Calculated properties

* wurtzite GaN with Mg on 12.5% of the cation sites and Ge on 12.5% of the cation sites, stress-free, one quasi-random Ga36Mg6Ge6N48 cell: LDA (remark: the same calculation in HSE06 missed its lab check) calculated band gap Eg (counting any defect levels) 1.42 eV
* a-InZnO (In:Zn = 1:1), O atom (bonded to 1 In and 4 Zn at 1.94 to 2.36 Å), defect-free, quenched sample 3: HSE06 on r2SCAN geometries (remark: such values missed their lab check; a learned potential made the glass) ¹⁷O NMR quadrupolar coupling parameter C_Q 3.10 MHz
* H2O adsorbed on the NiSi (010) facet terminated by nickel and silicon (b axis shortest, c axis longest): r2SCAN+rVV10//rev-vdW-DF2 (remark: the same calculation in rev-vdW-DF2 missed its lab check on binding energies) Gibbs free energy change on adsorption (harmonic) at 200 °C and 10 Pa 0.36 eV, Gibbs free energy change on adsorption (harmonic) at 300 °C and 10 Pa 0.59 eV, Gibbs free energy change on adsorption (harmonic) at 400 °C and 10 Pa 0.81 eV
* amorphous InGaZnO4 (cooled at 3 K/ps), In atom (bonded to 5 O and 1 H; to 6 O without the defect; 1.93 Å from the defect) at an O vacancy holding one H (charge -1; as H on metal; the missing O was bonded to 2 In, 1 Ga and 1 Zn; nearest metals Zn at 1.7 Å, Ga at 1.7 Å, In at 2.0 Å, In at 2.3 Å and Zn at 3.2 Å): HSE06 on r2SCAN geometries (remark: such values missed their lab check, which had only other elements; a learned potential made the glass; it may ionize in a larger cell; metals trap two of the electrons, and in HSE06 such forms are almost never as stable as charge +1) ¹¹⁵In nuclear quadrupole coupling constant (C_Q) 199 MHz
* one Zr atom on free-standing monolayer 1H-WS2 with a vacancy of one W and three of its S neighbours (cut from the upper face): RPBE on r2SCAN+rVV10 geometries (remark: the same calculation in r2SCAN+rVV10 missed its lab check) binding strength at the deepest site, measured from the isolated atom (positive if bound) 7.79 eV, ΔE at the most stable site, relative to an adatom on the defect-free sheet -6.03 eV
* O vacancy with added N near the interface of orthorhombic Hf0.5Zr0.5O2(100) on amorphous SiO2, 0.7 Å into the orthorhombic Hf0.5Zr0.5O2 from interface 1: r2SCAN (remark: one site in one model; not checked against measurements) nitrogen binding energy (positive when bound, relative to the free atom) for a charge-conserving reaction at q = 0 6.14 eV, binding energy (positive if bound) relative to a free N atom (Fermi level at mid-gap of orthorhombic Hf0.5Zr0.5O2) 3.05 eV, binding energy (positive if bound) relative to a free N atom (Fermi level at the CBM of orthorhombic Hf0.5Zr0.5O2) 8.51 eV
* ordered Hf0.5Zr0.5O2 (Cmmm, No. 65), tungsten at an interstitial site (W(i)): r2SCAN with HSE06 band edges (remark: a lower state may be missing; spin-orbit coupling matters here, and is left out; less sure for a partly filled d or f shell; the host's gap may be too narrow) (0/2-) defect level above the top of the valence band 4.67 eV, (0/2-) defect level below the bottom of the conduction band 0.63 eV
* a regular In-O bond near the interface of amorphous SiO2 on amorphous InGaZnO4 (model 2), 0.4 Å into the amorphous SiO2 from interface 1, total charge 0, reaction: among the atoms of In-O + H2, a step that breaks H-H and forms In-H and O-H: RPBE + transition-state theory with a kT/h prefactor (remark: one path at one site in one model; a more direct path may be much lower; not checked against measurements) lg(kf/s⁻¹), ZPE-corrected, at 125 °C -7.6, lg(kf/s⁻¹), ZPE-corrected, at 400 °C 1.0
* rutile TiO2, (001) film strained 25% of the way to the lattice of RhO2, space group P42/mnm: PBEsol (remark: not checked against measurements) lowest Γ-point optical phonon frequency (24-atom cell, no LO-TO splitting) 24 cm⁻¹, maximum zone-center optical frequency ω_max for the 24-atom cell excluding LO-TO splitting 806 cm⁻¹
* two-atom system of uncharged O and Cu in free space, lowest electronic state found, relative to the separate atoms: scalar-relativistic PBE0 (remark: not checked against measurements) interaction energy ΔE_int at 1.5 Å -2.036 eV
* hydrogen interstitial defect in amorphous In-Ga-Zn oxide of metal composition In:Ga:Zn = 5:1:3, charge -1, as a hydroxyl whose O is bonded to In at 2.24 Å, In at 2.31 Å, In at 2.33 Å, with the next O 1.91 Å from H: r2SCAN (remark: a learned potential made the glass; this method's wavenumbers just missed their lab check) harmonic O-H stretching frequency 3433 cm⁻¹, bond length d(O-H) 0.982 angstrom, H Bader charge 0.58 e
* the second transition state in the aqueous oxidation of the Si-H bond of Si(OSiH3)2(SiH3)-H (a cluster model of silicon's native oxide) by HO2⁻, 3 further explicit waters, etchant at 1 mol/L, multistep oxidation; at this point: H-O forms, Si-H breaks, O-O breaks and H transfer: ωB97M-V/SMD//B3LYP-D4 Wiberg bond index of the Si–H bond to the leaving group 0.49, partial charge on the central Si from IAO population analysis 1.32 e, IAO partial charge of the leaving hydrogen atom -0.20 e
* As2Se3 (C2/m, No. 12), titanium at an interstitial site (Ti(i)): r2SCAN+rVV10 (remark: the spin is unsure; a lower state may be missing; the guest may have taken a host atom's site) no. of unpaired electrons for defect charge +4 0.0, no. of unpaired electrons for defect charge +3 1, no. of unpaired electrons for defect charge +2 0.0
* the gas-phase reaction RuCp2 + Si(NH2)4 → Ru(NH2)Cp + Si(NH2)3(cyclo[CHCHCHCHCH]), second reactant: a molecular model of an amino group; surface modeled: silicon nitride: transition-state theory with Eckart tunneling on PBE0-D3(BJ)//ωB97X-D3(BJ) (remark: not checked against measurements; another of the model's groups binds in the highest saddle, which may lie too low) log10 of the high-pressure-limit rate constant (cm³ molecule⁻¹ s⁻¹) at 100 °C -53.4, log10 of the high-pressure-limit rate constant (cm³ molecule⁻¹ s⁻¹) at 200 °C -44.6, log10 of the high-pressure-limit rate constant (cm³ molecule⁻¹ s⁻¹) at 300 °C -39.3, log10 of the high-pressure-limit rate constant (cm³ molecule⁻¹ s⁻¹) at 400 °C -35.5
* a-InGaO (In:Ga = 3:1), O atom (neighbours Ga at 1.92 Å (which has 4 O), Ga at 1.92 Å (3 O), In at 2.39 Å (7 O), In at 2.44 Å (6 O); 3.07 Å from the defect) at an O vacancy (charge +1; the missing O was bonded to 2 In and 1 Ga; nearest metals Ga at 1.8 Å, In at 2.5 Å, In at 2.6 Å, Ga at 2.9 Å and In at 3.6 Å): HSE06 on r2SCAN geometries (remark: a learned potential made the glass; it may ionize in a larger cell; this form is never the stable one in HSE06) s-orbital spin population in the atom's PAW sphere 0.005 electrons, np↑ − np↓ within the atomic PAW sphere 0.049 electrons
* a vacancy of Sn beside a vacancy of S in free-standing monolayer 1T-SnS2: r2SCAN+rVV10 + spin-orbit coupling (remark: one charge is never the lowest in HSE06 (negative U); an unsure charge correction; such values missed their lab check) (-/2-) defect level above the top of the valence band 2.04 eV, (-/2-) defect level below the bottom of the conduction band -0.08 eV, defect level ε(-1/-2) with respect to the vacuum level -5.07 eV